First-principles data

V_N + 2H defect close to the interface of Si3N4 on the polar faces of Al0.25Ga0.75N, site in Al0.25Ga0.75N, distance to interface 1 = 1.4 Å, Al0.25Ga0.75N(0001) metal face next to Si3N4 by HSE06 (remark: one site in one model; a metastable level; the passivant doesn't stay bonded at the defect; its depth differs with its charge; this method missed its lab check) -> E(+3/+2) − EV, with EV of Al0.25Ga0.75N 2.37 eV, E(+2/+1) − EV, with EV of Al0.25Ga0.75N 2.01 eV
a Ga dangling bond (backed by three N) with added OH near the interface of SiO2 on the polar faces of Al0.25Ga0.75N, 0.6 Å into the Al0.25Ga0.75N from interface 1, the metal face, (0001), of Al0.25Ga0.75N against SiO2 by HSE06 (remark: one site in one model; one charge is only metastable; a lower structure may be missing; the passivant also bonds to other atoms; this method missed its lab check) -> E(+1/0) − EV, with EV of Al0.25Ga0.75N -0.22 eV
interface-adjacent H interstitial in the Al2O3/Al0.25Ga0.75N(0001) heterostructure, 4.8 Å into amorphous Al2O3 from interface 1, Ga face (0001) of Al0.25Ga0.75N against Al2O3, bonded to 1 O at charge +1 and to 1 Al at charge -1 by HISS (remark: one site in one model; the same calculation in HSE06 missed its lab check) -> E(+1/-1) − EV, with EV of Al0.25Ga0.75N 3.72 eV